Simulation summary

Crystal, Space group, System, Theory, Remark, Result
Co, Fm-3m, "open step along [11-2] on the (111) surface, unreconstructed, one layer high, from the vicinal (354) surface with terraces 9.8 Å wide, mean over the Co atoms with 9 neighbours within 2.94 Å", GGA-PBEsol, -, atomic shift from the bulk-truncated position perpendicular to the vicinal plane (positive toward the vacuum) -0.05 Å; average relative bond-length change Δd/d_bulk -0.9 %; centre of gravity of the occupied d states referenced to the Fermi energy -2.08 eV; magnetic moment on the atom 1.71 μB
Pt, Fm-3m, "step along [010] on the (100) surface, unreconstructed, one layer high, from the vicinal (501) surface with terraces 9.8 Å wide, mean over the Pt atoms with 8 neighbours within 3.32 Å", GGA-PBEsol, -, atomic shift from the bulk-truncated position perpendicular to the vicinal plane (positive toward the vacuum) -0.08 Å; average relative bond-length change Δd/d_bulk -1.2 %; centre of gravity of the occupied d states referenced to the Fermi energy -2.65 eV
Pd2Al3, "P-3m1, trigonal", "(01-12) surface plane, D513 structure, 16.9 Å slab, relaxed in the 1×1 cell, cut between atomic planes 1.93 Å apart, with Pd and Al outermost on both sides, for the Al atom 0.39 Å below the outermost atom", r²SCAN, "the indices depend on the axes' setting, which may be turned 180° about c from the usual one", out-of-plane displacement Δz from the bulk site (positive outward) -0.16 Å; in-plane displacement from the bulk position 0.27 Å; Bader effective charge Q 1.37 e; minimum Al-Pd distance 2.531 Å
SiC, "P63mc, hexagonal", "(10-14) surface plane, 4H polytype, 16.5 Å slab, relaxed in the 1×1 cell, cut between atomic planes 0.16 Å apart, with Si outermost on one side and C on the other, on the side cut with C outermost, for the C atom 0.31 Å below the outermost atom", r²SCAN, may depend on the slab's thickness, out-of-plane displacement Δz from the bulk site (positive outward) -0.14 Å; in-plane displacement from the bulk position 0.85 Å; Bader effective charge Q -1.30 e; d_min(C-C) 1.384 Å; magnetic moment on the atom 0.00 μB